Mn4FeRu3Ni4Ga4 (P-43m, cubic), +0.75% uniaxial strain along [111] by hybrid DFT (HSE06) → average DOS within approximately ±0.4 eV of the Fermi level 0.329 states/eV per atom, spin polarization around the Fermi energy 11.87 %, largest atomic spin magnetic moment 3.966 Bohr magnetons
Ba2HfSe4 (P21/m) by DFT (PBEsol) → cell volume per atom 32.0 Å3/atom
Ru4ZnGa5 (P4/mmm, tetragonal) by DFT (PBEsol) → average DOS within approximately ±0.2 eV of the Fermi level 0.578 states/eV per atom, Hill shear modulus 77.60 GPa, Young's modulus (Voigt–Reuss–Hill average) 204.3 GPa, stiffness matrix element C11 266.7 GPa, stiffness matrix element C12 153.5 GPa, stiffness matrix element C13 134.0 GPa
Co3Zn4 (R-3m, rhombohedral), on the lattice of Ir3Zn4 by PBEsol+SOC (remark: doubtful: a control may not isolate what it is meant to, or may not be quite as described) → average DOS within approximately ±0.2 eV of the Fermi level 1.489 states/eV per atom, largest atomic spin magnetic moment 1.331 Bohr magnetons
SnPtSSe3 (Pm) by hybrid DFT (HSE06) → theoretical minimum direct band gap 1.405 eV
hcp copper, +3% biaxial strain in the (0001) plane by MACE-MPA-0 (machine-learned potential) (remark: without LO-TO splitting) → maximum zone-center phonon frequency (no LO-TO splitting) 235 1/cm
Sr2PtH4 (I4/mmm) by SCAN+rVV10 → cell volume per atom 14.4 Å3/atom
ruthenium monosilicide (P4/nmm, tetragonal) by DFT (r2SCAN) → average DOS within approximately ±0.2 eV of the Fermi level 0.443 states/eV per atom, mean Fermi velocity ⟨vF⟩ 4.147 10⁵ m/s